gas-phase ligand-exchange intermediate (reactants InH2Cl + BH3, products InH3 + BH2Cl), spin singlet, original and newly formed bonds coexisting / ωB97M-V//ωB97X-D3(BJ) (remark: not checked against measurements) / enthalpy at 298 K relative to the separated reactants: -79.7 kJ/mol
α-cristobalite SiO2(101) with 4.9 Cl per nm², etch step (*O)3SiCl + HF(g) + H2O(g) → (*O)2SiClF + *OH + H2O(g) (HF breaking the Si-O back bond, with H2O as the proton's relay), 1.63 nm² cell / HSE06-D3(BJ)//r²SCAN+rVV10 (remark: not checked against measurements) / co-adsorption energy of both molecules before reaction (negative if bound): -0.71 eV / reaction energy (from the separated reactants to the separated products): 0.64 eV / reaction energy (from the separated reactants to the separated products, at the best site found): -0.22 eV
bixbyite In2O3 (Ia-3, no. 206), N-vacancy pair (N_O–V_In), In site, CN = 6 (O), d_avg = 2.19 Å, M = 1 μB (q = +3), 0 μB (q = +2) / HSE06 (remark: it has rearranged away from the named sites; one charge is never the lowest (negative U); the same atoms are lower as another defect; the host also self-traps holes; from an extrapolated curve; such barriers missed their lab check, and real ones can be far lower) / Marcus capture barrier (hole capture at charge +2): 0.14 eV
aqueous conversion of [Hf(C5H7NO4)(OH)2(H2O)2] (distorted pentagonal bipyramidal, singlet, ligand bound by 1 amine N and 2 carboxyl O) to [Hf(C5H7NO4)(OH)2(H2O)] (octahedral, singlet, ligand bound by 1 amine N and 2 carboxyl O), balanced by liquid water; ligand, in any protonation state: L-glutamate / ωB97M-V/SMD//B3LYP-D4 with no outer waters (remark: not checked against measurements) / standard Gibbs energy change at 25 °C: -2.0 kJ/mol
an N vacancy with added O near the interface of Si3N4 on the polar faces of Al0.25Ga0.75N, 3.9 Å into the Al0.25Ga0.75N from interface 1, the metal face, (0001), of Al0.25Ga0.75N against Si3N4 / TASK (remark: one site in one model; shallow levels aren't counted) / stable charge with the Fermi level at the VBM of Al0.25Ga0.75N: 1 e / stable charge with the Fermi level at the CBM of Al0.25Ga0.75N: -1 e
w-AlN, Be-Si pair (Be_Al–Si_Al), ground-state structure at each charge state q / DD-r²SCAN (remark: not checked against measurements) / relaxation volume (charge 0): -7.5 Å³ / slope of the formation energy with tensile biaxial strain in the (001) plane (charge 0): 158 meV/% / slope of the formation energy with tensile strain under uniaxial stress along [100] (charge 0, minimum over orientations): 51 meV/% / slope of the formation energy with tensile strain under uniaxial stress along [100] (charge 0, maximum over orientations): 65 meV/%
amorphous In-Ga-Zn oxide (In:Ga:Zn = 3:2:1), In atom (bonded to 6 O; 3.74 Å from the defect) at an O vacancy holding one H (charge -1; as H on metal; the missing O was bonded to 2 In, 1 Ga and 1 Zn; nearest metals Ga at 2.1 Å, In at 2.1 Å, Zn at 2.5 Å, In at 2.5 Å and In at 3.6 Å) / r²SCAN (remark: not checked against measurements; a learned potential made the glass; metals trap two of the electrons, and in HSE06 such forms are almost never as stable as charge +1; includes a lasting rearrangement of the glass; without the cell's charged background, about 0.2 eV higher per unit of positive charge; with the core hole its sign may differ) / initial-state In 1s binding-energy shift (relative to its element's mean in the defect-free film): -0.53 eV / initial-state In 1s binding-energy shift (relative to the same atom without the defect): -0.20 eV
W(110)/w-Al0.67Sc0.33N(0001)/W(110) capacitor in short circuit, 8 cation planes thick, ordered alloy with zigzag chains of the rarer cation, bcc W strained to fit the film, abrupt single-domain model, with 1/3 N removed for each outermost cation at its top interface, polarized away from the top interface / RPBE on r²SCAN+rVV10 geometries (remark: not checked against measurements) / shift of the top interface's electron barrier from the stoichiometric interface's: -0.01 eV
Ni3Si (Pm-3m), dissolved Mo, rich limits set by the pure elements or spontaneous vacancies, ignoring other compounds / optB86b-vdW on r²SCAN geometries (remark: not checked against measurements) / equilibrium activation energy of diffusion as an interstitial, from its most stable site (Ni-rich): 5.92 eV / equilibrium activation energy of diffusion as an interstitial, from its most stable site (Si-rich): 4.92 eV
the gas-phase protolysis Al(CH3)2Cl + H2O2 → Al(CH3)(OOH)Cl + CH4 / ωB97X-D3(BJ) / Al-C distance (reacting bond in the first reactant): 1.94 Å / Al-C Mayer bond order (reacting bond in the first reactant): 1.10 / Hirshfeld charge on the Al in the first reactant: 0.58 e / H-O distance (reacting bond in the second reactant): 0.97 Å / H-O Mayer bond order (reacting bond in the second reactant): 0.98
polar orthorhombic (Pca21) ZrO2 with Zn on 6.25% of the cation sites and W on 6.25% of the cation sites, stress-free, one quasi-random Zr28Zn2W2O64 cell / r²SCAN+rVV10 / density: 6.297 g/cm³ / effective polar phonon frequency: 295 cm-1
a-GaZnO (Ga:Zn = 5:1), O atom (neighbours Ga at 1.80 Å (which has 4 O), Ga at 1.80 Å (4 O); 2.58 Å from the defect) at an O vacancy with one H 2.9 Å away (charge -1; as H on metal; the missing O was bonded to 3 Ga; the metals nearest to the vacant site are Ga at 1.5 Å, Ga at 1.6 Å, Ga at 2.1 Å, Ga at 3.1 Å and Ga at 3.5 Å) / r²SCAN (remark: not checked against measurements; a learned potential made the glass; metals trap two of the electrons; without the cell's charged background, about 0.2 eV higher per unit of positive charge; with the core hole its sign may differ) / initial-state O 1s binding-energy shift (relative to its element's mean in the defect-free film): -0.61 eV / initial-state O 1s binding-energy shift (relative to the same atom without the defect): -0.97 eV
Si–N bond cleavage in the silicon nitride cluster model Si(NHSiH3)F2-NHSiH3 by HF with HCl in aqueous solution, explicit solvation by 3 extra waters, 1 molar etchant in preassociated form, associative channel / ωB97M-V/SMD//B3LYP-D4 (remark: this method missed its lab check) / Gibbs energy of the third transition state relative to the separated reactants (Si-O forms, 25 °C): -11.9 kJ/mol / Gibbs energy of the fourth intermediate relative to the separated reactants (adduct, 25 °C): -82.7 kJ/mol / Gibbs energy of the fourth transition state relative to the separated reactants (H transfer, 25 °C): -67.2 kJ/mol / Gibbs energy of the fifth intermediate relative to the separated reactants (adduct, 25 °C): -68.6 kJ/mol / Gibbs energy of the fifth transition state relative to the separated reactants (Si-N breaks, 25 °C): -25.6 kJ/mol / Gibbs energy of the product complex relative to the separated reactants (25 °C): -79.0 kJ/mol
CN adsorbed on Si-terminated HfSi(210) (axes b < c < a) / rev-vdW-DF2 / shortest bond from adsorbate C to surface Hf: 2.17 Å / shortest bond from adsorbate C to surface Si: 2.20 Å / shortest bond from adsorbate N to surface Hf: 2.18 Å / shortest bond from adsorbate N to surface Si: 2.37 Å / C-N bond length within the adsorbate: 1.27 Å
NiCp2 adsorbed on Ni/Si-terminated NiSi(111) precovered with 3.9 I per nm², cell cross-section 1.54 nm^2 / RPBE//rev-vdW-DF2 (remark: the same calculation in rev-vdW-DF2 missed its lab check on clean surfaces) / adsorption energy (negative if bound): 0.32 eV / change in adsorption energy from the clean surface (positive if weaker): 0.99 eV
two-step (AB) thermal ALD of Mo on single-crystal Mo(111), A = MoO2Br2, B = Al(CH3)3, doses: 10 Pa for 2 s then 100 Pa for 10 s, with 5 s purges / a mean-field microkinetic model on optB88-vdW//rev-vdW-DF2 (worse than guessing on published processes) (remark: this model missed its lab check; a real surface may go on oxidising; saturation is unsure, as dense layers rebuild the surface; no growth of Mo, with solid C favoured; that may be false, as this functional puts deposition too far uphill) / net Mo growth per cycle (100 °C): 0.00 atoms/nm²
ZnO(10-10) (wurtzite, clean surface), F atom (bonded to Mo; F-Mo 1.85 Å) of intact adsorbed MoF6, adsorbate coverage of 0.75 per nm² / PBEsol ΔSCF on r²SCAN+rVV10 geometries (remark: its lab check passed, but had no case like this; at best metastable, as a reacted form is lower; a bond of the surface opens; less sure, as electrons probably drifted into a level that the hole pulls down) / core-level F 1s binding energy (from the vacuum level of the adsorbate-free surface, calibrated to one measured line): 689.47 eV
aminated monoclinic HfO2(001), with 3.8 bridging NH2 and 3.8 bridging OH per nm², then modified (added HF: 0.9 per nm²), recoil ejection of Hf(NH3) from the surface, centre-of-mass kick of 19.27 eV on Hf(NH3) along the outward normal, anchored by 5 Hf-O and 1 Hf-F bonds, Hf 2.72 Å under the highest atom, 1.06 nm² cell, 0 K, one trajectory, fragment defined as the kicked atoms plus attached ligands, excluding any that came off / r²SCAN molecular dynamics (remark: may be off, as the trajectory didn't conserve energy well) / magnetic moment within the departing fragment's atomic spheres (at 412.73 fs): 0.00 μB / magnetic moment within the departing fragment's atomic spheres (at 442.15 fs): 0.00 μB
Al3Nb (I4/mmm, no. 139), Ti at the Al position (Ti_Al), most stable of the symmetry-inequivalent sites / RPBE on r²SCAN geometries (remark: not checked against measurements) / solution energy (against bulk Ti and bulk Al): 0.49 eV
H/Si(100)-(2×1) (1 H per dimer atom) + HCl (5.1 nm⁻²), recoil ejection of SiH3 from the surface, T = 0 K, supercell area 1.18 nm², one trajectory following a 4.047 eV outward normal recoil of the whole SiH3 species, with its Si atom 2.39 Å deeper than the topmost atom and 1 Si–Si bond to the surface / r²SCAN molecular dynamics / greatest force pulling the SiH3 back: 2.28 eV/Å / rise of the SiH3 at the greatest force: 0.77 Å / angle of its flight from the normal (as the SiH3 comes clear): 24 degrees / kinetic energy of its lateral motion (as the SiH3 comes clear): 0.05 eV / kinetic energy of its rotation and vibration (as the SiH3 comes clear): 0.06 eV / kinetic energy of the slab (as the SiH3 comes clear): 0.51 eV
ordered Ga0.25Al0.75P (P-43m, no. 215), Ta at the Ga position (Ta_Ga), alloy with ordered site occupancies / r²SCAN with HSE06 band edges (remark: spin-orbit coupling matters here, and is left out; less sure for a partly filled d or f shell) / transition level above valence band (+2/+1): 0.69 eV / transition level below conduction band (+2/+1): 1.61 eV / transition level above valence band (+1/0): 1.27 eV / transition level below conduction band (+1/0): 1.03 eV
β-Si3N4(0001) functionalized with NH2 at 6.0/nm² and NH at 6.0/nm², loss peak (mostly the N-H stretch of weakly hydrogen-bonded NH bonded to two Si) in the infrared difference spectrum (after less before, reacting groups only, field normal to the surface, 20 cm-1 line width) of the step N-H* + HfCl4 → N-HfCl3* + HCl, supercell cross-section 1.5 nm² / r²SCAN+rVV10 (remark: not checked against measurements; the product may have lower forms) / infrared intensity lost (per cell, as that of one line of the same height): 32 km/mol
one H atom on free-standing graphene with a Stone-Wales defect / transition-state theory on rev-vdW-DF2 on r²SCAN+rVV10 geometries (remark: not checked against measurements; bonds of the sheet break open; the atom probably desorbs more easily than it passes; rough, by a factor of ten or more; no tunnelling) / log10 of the rate of crossing the barrier through the sheet in s⁻¹ (from where it lands, 25 °C): -39.1 / log10 of the rate of crossing the barrier through the sheet in s⁻¹ (from where it lands, 400 °C): -9.9
initially bare NbN(100), after replacing 7.7 N per nm² by O, removal of one surface atom as NO(g), 0.78 nm² cell / rev-vdW-DF2//r²SCAN+rVV10 (remark: not checked against measurements; a rebuilt layer, which a real surface needn't reach; an upper bound) / removal energy (at the easiest site found, with any ligands taken from the surface): 8.98 eV
Sb on Si's site with added H near the interface of nitrided SiO2 on the polar faces of 4H-SiC, 3.1 Å from interface 1 into the 4H-SiC, Si-face (0001) 4H-SiC in contact with nitrided SiO2 / HISS (remark: one site in one model; its depth differs with its charge; the same calculation in HSE06 missed its lab check) / transition level above valence band of 4H-SiC (+2/0): 1.49 eV
hydroxylated β-Ga2O3(010), with 5.8 terminal OH and 5.8 bridging OH per nm², etch step *Ga + *OH + HF(g) + H2O(g) → *Ga-F + H2O(g) + H2O(g) (HF turning OH into H2O, with H2O as the proton's relay), 1.37 nm² cell / r²SCAN+rVV10 (remark: not checked against measurements; a barrierless path may exist; a better way to the gas may need less; a higher saddle may lie on the way; the saddle covers only a later part of the step) / overall barrier (largest rise from any state to a later one, desorption included): 2.11 eV
ordered Hf0.5Zr0.5O2 (Pc, no. 7), Sr-H pair (Sr_Hf–H_i), -3 charge state, polar o-phase, Hf and Zr ordered on alternate (001) planes / r²SCAN / Bader charge of O (one atom 3.1 Å from the defect's centre): -1.34 e / Bader charge of O (one atom 3.3 Å from the defect's centre): -1.32 e / Bader charge of O (mean over 3 atoms 3.4 Å from the defect's centre): -1.34 e / Bader charge of O (one atom 3.6 Å from the defect's centre): -1.35 e / Bader charge of Hf (one atom 3.7 Å from the defect's centre): 2.64 e / Bader charge of O (one atom 4.3 Å from the defect's centre): -1.30 e
alpha-Al2O3 (R-3c, no. 167), La-Mg pair (La_Al–Mg_Al), ground-state structure at each charge state q / HSE06 (remark: the supercell may bias an open shell's anisotropy; not checked against measurements) / slope of the formation energy with tensile biaxial strain in the (001) plane (charge 0): -663 meV/% / slope of the formation energy with tensile strain under uniaxial stress along [100] (charge 0, minimum over orientations): -277 meV/% / slope of the formation energy with tensile strain under uniaxial stress along [100] (charge 0, maximum over orientations): -202 meV/%
amorphous In-Ga-Zn oxide (In:Ga:Zn = 1:4:1), O atom (bonded to 1 In and 3 Ga; 2.94 Å from the defect) at an O vacancy (charge 0; the missing O was bonded to 3 Ga and 1 Zn; nearest metals Ga at 1.4 Å, Ga at 1.8 Å, Ga at 2.4 Å, Zn at 2.5 Å and Ga at 3.7 Å) / r²SCAN (remark: such values missed their lab check; a learned potential made the glass) / quadrupole coupling C_Q of ¹⁷O: 2.78 MHz / field-gradient asymmetry η: 0.75
P4̅m2 InAlP2 with Te at 6.8×10²⁰ cm⁻³ on 3.12% of P sites, neutral dopants arranged periodically in an ordered alloy, fixed undoped r2SCAN cell, without spin-orbit interaction / HSE06 on r²SCAN geometries (remark: not checked against measurements) / energy of the conduction valley at 0.21 of the way from Γ to Z relative to the band edge (undoped host): 0.135 eV / change on doping in the energy of the conduction valley at 0.21 of the way from Γ to Z relative to the band edge: 0.032 eV / energy of the conduction valley at R relative to the band edge (undoped host): 0.323 eV / change on doping in the energy of the conduction valley at R relative to the band edge: 0.054 eV
amorphous multicomponent oxide with In, Ga and Zn cations in a mole ratio of 5:1:6, Zn atom (bonded to 3 O; to 4 O without the defect; 1.68 Å from the defect) at an O vacancy (charge 0; the missing O was bonded to 4 Zn; nearest metals Zn at 1.6 Å, Zn at 1.6 Å, Zn at 1.7 Å, Zn at 2.1 Å and Ga at 3.5 Å) / r²SCAN (remark: such values missed their lab check; a learned potential made the glass) / quadrupole coupling C_Q of ⁶⁷Zn: 9.1 MHz / field-gradient asymmetry η: 0.28
C (Fd-3m), Al on C's site next to Be on C's site, charge +1, spin 1, about C3v symmetry, nucleus: C with 4 C at 1.53 to 1.54 Å, 2.42 Å from the atom with the most spin, mean of 6 alike / HSE06 / isotropic ¹³C hyperfine coupling a: 7.24 MHz / axial ¹³C hyperfine coupling b (A∥ = a + 2b): 2.42 MHz / net spin on the atom (in its Voronoi cell): 0.033 electrons / net s spin on the atom (in its PAW sphere): 0.003 electrons / net p spin on the atom (in its PAW sphere): 0.024 electrons